Simulation summary

Q: What does r²SCAN give for orthorhombic NiSc$_{3}$ (space group Immm)?
A: The Drude plasma energy ħΩ_p is 4.06 eV, the rms band velocity at the Fermi level is 3.44 ×10⁵ m/s, the ρ$_{0λ}$ product is 11.0 ×10⁻¹⁶ Ω m², the lowest plasma frequency ω$_{p}$ is 3.77 eV, the maximum plasma frequency is 4.54 eV and the ρλ along the most favorable axis is 9.64 ×10⁻¹⁶ Ω m².

Q: What does r²SCAN give for tetragonal AuMn$_{7}$N$_{2}$ (space group P4/mmm)?
A: The Drude plasma energy ħΩ_p is 3.03 eV, the rms band velocity at the Fermi level is 3.98 ×10⁵ m/s, the ρ$_{0λ}$ product is 22.8 ×10⁻¹⁶ Ω m², the lowest plasma frequency ω$_{p}$ is 3.02 eV, the maximum plasma frequency is 3.05 eV and the ρλ along the most favorable axis is 22.6 ×10⁻¹⁶ Ω m².

Task: estimate the r²SCAN result for Sr6Ca3Ir (space group Cmcm).
Answer: Drude plasma energy ħΩ_p 2.19 eV, rms band velocity at the Fermi level 3.25 ×10⁵ m/s, ρ$_{0λ}$ product 36.1 ×10⁻¹⁶ Ω m², lowest plasma frequency ω$_{p}$ 2.05 eV, maximum plasma frequency 2.35 eV and ρλ along the most favorable axis 32.8 ×10⁻¹⁶ Ω m²

Q: What does r²SCAN give for tetragonal CuCaSi$_{3}$ (space group I4mm)?
A: The Drude plasma energy ħΩ_p is 5.70 eV, the rms band velocity at the Fermi level is 11.1 ×10⁵ m/s, the ρ$_{0λ}$ product is 18.0 ×10⁻¹⁶ Ω m², the lowest plasma frequency ω$_{p}$ is 2.60 eV, the maximum plasma frequency is 6.74 eV and the ρλ along the most favorable axis is 13.4 ×10⁻¹⁶ Ω m².

Q: What does r²SCAN give for cubic CuPdRhHf (space group F$\bar{4}$3m)?
A: The Drude plasma energy ħΩ_p is 4.25 eV, the rms band velocity at the Fermi level is 4.43 ×10⁵ m/s and the ρ$_{0λ}$ product is 13.7 ×10⁻¹⁶ Ω m².

Task: estimate the r²SCAN result for hexagonal ZrRh$_{2}$Sb (space group P6$_{3}$/mmc).
Answer: Drude plasma energy ħΩ_p 4.07 eV, rms band velocity at the Fermi level 4.38 ×10⁵ m/s, ρ$_{0λ}$ product 15.1 ×10⁻¹⁶ Ω m², lowest plasma frequency ω$_{p}$ 2.35 eV, maximum plasma frequency 4.71 eV and ρλ along the most favorable axis 11.7 ×10⁻¹⁶ Ω m²

Q: What does r²SCAN give for tetragonal Cu$_{4}$Ni$_{5}$ (space group I4/mmm)?
A: The Drude plasma energy ħΩ_p is 5.62 eV, the rms band velocity at the Fermi level is 3.72 ×10⁵ m/s, the ρ$_{0λ}$ product is 8.14 ×10⁻¹⁶ Ω m², the lowest plasma frequency ω$_{p}$ is 5.52 eV, the maximum plasma frequency is 5.67 eV and the ρλ along the most favorable axis is 8.13 ×10⁻¹⁶ Ω m².

Task: estimate the r²SCAN result for MnRhTiS4 (space group Cm).
Answer: Drude plasma energy ħΩ_p 1.57 eV, rms band velocity at the Fermi level 2.55 ×10⁵ m/s, ρ$_{0λ}$ product 55.3 ×10⁻¹⁶ Ω m², lowest plasma frequency ω$_{p}$ 0.87 eV, maximum plasma frequency 2.05 eV and ρλ along the most favorable axis 32.0 ×10⁻¹⁶ Ω m²

Task: estimate the r2SCAN+U result for orthorhombic VCrFrF$_{6}$ (space group Imma).
Answer: Drude plasma energy ħΩ_p 0.33 eV, rms band velocity at the Fermi level 0.72 ×10⁵ m/s, ρ$_{0λ}$ product 405 ×10⁻¹⁶ Ω m², lowest plasma frequency ω$_{p}$ 0.14 eV, maximum plasma frequency 0.46 eV and ρλ along the most favorable axis 278 ×10⁻¹⁶ Ω m²

Task: estimate the r²SCAN result for Sc3Au2Al4 (space group C2/m).
Answer: Drude plasma energy ħΩ_p 3.43 eV, rms band velocity at the Fermi level 3.81 ×10⁵ m/s, ρ$_{0λ}$ product 17.3 ×10⁻¹⁶ Ω m², lowest plasma frequency ω$_{p}$ 2.87 eV, maximum plasma frequency 4.15 eV and ρλ along the most favorable axis 12.7 ×10⁻¹⁶ Ω m²

Q: What does r²SCAN give for cubic RuFeMnV (space group F$\bar{4}$3m)?
A: The Drude plasma energy ħΩ_p is 2.49 eV, the rms band velocity at the Fermi level is 1.77 ×10⁵ m/s and the ρ$_{0λ}$ product is 16.1 ×10⁻¹⁶ Ω m².

Task: estimate the r²SCAN result for cubic YKB$_{12}$ (space group Fm$\bar{3}$m).
Answer: Drude plasma energy ħΩ_p 1.60 eV, rms band velocity at the Fermi level 4.58 ×10⁵ m/s and ρ$_{0λ}$ product 93.2 ×10⁻¹⁶ Ω m²

Q: What does r²SCAN give for rhombohedral PtIr$_{2}$RuLa$_{6}$ (space group R3)?
A: The Drude plasma energy ħΩ_p is 2.46 eV, the rms band velocity at the Fermi level is 4.05 ×10⁵ m/s, the ρ$_{0λ}$ product is 34.1 ×10⁻¹⁶ Ω m², the lowest plasma frequency ω$_{p}$ is 2.35 eV, the maximum plasma frequency is 2.67 eV and the ρλ along the most favorable axis is 29.9 ×10⁻¹⁶ Ω m².

Task: estimate the r²SCAN result for orthorhombic Zn$_{10}$ScCa (space group Pmmm).
Answer: Drude plasma energy ħΩ_p 5.07 eV, rms band velocity at the Fermi level 7.13 ×10⁵ m/s, ρ$_{0λ}$ product 14.5 ×10⁻¹⁶ Ω m², lowest plasma frequency ω$_{p}$ 4.42 eV, maximum plasma frequency 5.80 eV and ρλ along the most favorable axis 12.1 ×10⁻¹⁶ Ω m²

Q: What does r2SCAN+rVV10 give for triclinic PtPS$_{4}$ (space group P$\bar{1}$)?
A: The Drude plasma energy ħΩ_p is 1.39 eV, the rms band velocity at the Fermi level is 1.76 ×10⁵ m/s, the ρ$_{0λ}$ product is 50.4 ×10⁻¹⁶ Ω m², the lowest plasma frequency ω$_{p}$ is 0.71 eV, the maximum plasma frequency is 1.92 eV and the ρλ along the most favorable axis is 30.2 ×10⁻¹⁶ Ω m².

Task: estimate the r²SCAN result for orthorhombic Zn$_{3}$NiSr$_{4}$ (space group Pmm2).
Answer: Drude plasma energy ħΩ_p 3.49 eV, rms band velocity at the Fermi level 4.62 ×10⁵ m/s, ρ$_{0λ}$ product 20.5 ×10⁻¹⁶ Ω m², lowest plasma frequency ω$_{p}$ 2.31 eV, maximum plasma frequency 4.48 eV and ρλ along the most favorable axis 13.3 ×10⁻¹⁶ Ω m²